DFT results

Crystal	Space group	Method	Calculated band gap [eV]
KNaPbPt2Ir4B7N7Te12	P1	r2SCAN+rVV10	0.28
double perovskite NbScBa₂O₆	Fm-3m, No. 225	HSE06	4.23
HfInCuS₄	Imma, No. 74	DD-r2SCANH with spin-orbit coupling	1.17
SnNi₂Te₃	P2₁, No. 4	r²SCAN	0.00
Mo₂InCuO₈	C2/c, No. 15	r²SCAN	0.54
Sn₂TlCsO₃	P2₁3, No. 198	HSE06 with spin-orbit coupling	2.47
HfGe₂N₄	P-3m1, No. 164	HSE06	2.43
MgPdAl6V8O32	R3	HSE06	3.16